Computed values

crystal, system, method, remark, result
"Si(001)-(2×1), bare except at the reaction site", "reaction Cl* + H* → HCl(g) (recombinative desorption) at the two atoms of one dimer (Si-Cl and C-H), A = 2.36 nm² per surface cell", r2SCAN+rVV10, -, Cl-H distance at the transition state (a bond that the reaction forms) 1.33 Å; C-H distance at the transition state (a bond that the reaction breaks) 2.06 Å; Si-Cl distance at the transition state (a bond that the reaction breaks) 3.05 Å; lower bound on the transition state's imaginary frequency 40 cm-1
"Si(001)-(2×1):H with one Sb atom in the nearest like top-layer position not directly bonded to the reaction site, which is itself not part of the H coverage", "reaction Cl* + H* → HCl(g) (recombinative desorption) at the two atoms of one dimer (Si-Cl and Si-H), no H on Sb, 2.36 nm² surface cell", r2SCAN+rVV10, the saddle may be that of another motion, Cl-H distance at the transition state (a bond that the reaction forms) 1.29 Å; Si-H distance at the transition state (a bond that the reaction breaks) 3.79 Å; Si-Cl distance at the transition state (a bond that the reaction breaks) 2.92 Å; lower bound on the transition state's imaginary frequency 138 cm-1
"otherwise clean Si0.5Ge0.5(001)-2×1, strained to the lattice of Si (−2.0%)", "reaction Cl* + H* → HCl(g) (recombinative desorption) at neighbouring atoms of two dimers in one row (Ge-Cl and Ge-H), 2.36 nm² cell", r2SCAN+rVV10, one random arrangement of the alloy; the saddle may be that of another motion, Cl-H distance at the transition state (a bond that the reaction forms) 1.29 Å; Ge-H distance at the transition state (a bond that the reaction breaks) 3.47 Å; Ge-Cl distance at the transition state (a bond that the reaction breaks) 2.85 Å; lower bound on the transition state's imaginary frequency 221 cm-1
"Si(001)-(2×1), bare except at the reaction site", "reaction Cl* + H* → HCl(g) (recombinative desorption) at the two atoms of one dimer (Si-Cl and Sn-H), A = 2.36 nm² per surface cell", r2SCAN+rVV10, -, Cl-H distance at the transition state (a bond that the reaction forms) 1.47 Å; Sn-H distance at the transition state (a bond that the reaction breaks) 2.18 Å; Si-Cl distance at the transition state (a bond that the reaction breaks) 2.37 Å; lower bound on the transition state's imaginary frequency 377 cm-1
hydrogen-passivated germanium (110) surface outside the reaction site, "reaction Cl* + H* → HCl(g) (recombinative desorption) at two bonded surface atoms (Ge-Cl and Ge-H), A = 1.36 nm² per surface cell", r2SCAN+rVV10, -, Cl-H distance at the transition state (a bond that the reaction forms) 1.46 Å; Ge-H distance at the transition state (a bond that the reaction breaks) 2.00 Å; Ge-Cl distance at the transition state (a bond that the reaction breaks) 2.59 Å; lower bound on the transition state's imaginary frequency 303 cm-1
otherwise clean Si(001) 2×1 surface with one Ga atom in the nearest equivalent outermost-layer site not bonded to the site, "reaction Cl* + H* → HCl(g) (recombinative desorption) at neighbouring atoms of two dimers in one row (Si-Cl and Si-H), A = 2.36 nm² per surface cell", r2SCAN+rVV10, the saddle may be that of another motion, Cl-H distance at the transition state (a bond that the reaction forms) 1.29 Å; Si-H distance at the transition state (a bond that the reaction breaks) 3.58 Å; Si-Cl distance at the transition state (a bond that the reaction breaks) 2.84 Å; lower bound on the transition state's imaginary frequency 225 cm-1
"H-terminated Si0.75Ge0.25(001)-(2×1) apart from the reaction site, pseudomorphically strained to Si (−1.0%)", "reaction Cl* + H* → HCl(g) (recombinative desorption) at the two atoms of one dimer (Ge-Cl and Ge-H), A = 2.36 nm² per surface cell", r2SCAN+rVV10, one random arrangement of the alloy, Cl-H distance at the transition state (a bond that the reaction forms) 1.38 Å; Ge-H distance at the transition state (a bond that the reaction breaks) 2.20 Å; Ge-Cl distance at the transition state (a bond that the reaction breaks) 2.69 Å; lower bound on the transition state's imaginary frequency 76 cm-1
otherwise clean Si(001)-2×1, "reaction Cl* + H* → HCl(g) (recombinative desorption) at facing atoms of two dimer rows (Si-Cl and Si-H), 2.36 nm² cell", r2SCAN+rVV10, -, Cl-H distance at the transition state (a bond that the reaction forms) 1.41 Å; Si-H distance at the transition state (a bond that the reaction breaks) 2.13 Å; Si-Cl distance at the transition state (a bond that the reaction breaks) 2.76 Å; lower bound on the transition state's imaginary frequency 112 cm-1
Si(001)-(2×1)-H surface with SB steps (unrebonded), "reaction Cl(g) + H* → HCl(g) (abstraction by a radical) at a surface Si atom at a step's edge, A = 4.73 nm² per surface cell", r2SCAN+rVV10, other bonds change too, Cl-H distance at the transition state (a bond that the reaction forms) 1.99 Å; Si-H distance at the transition state (a bond that the reaction breaks) 1.55 Å; lower bound on the transition state's imaginary frequency 361 cm-1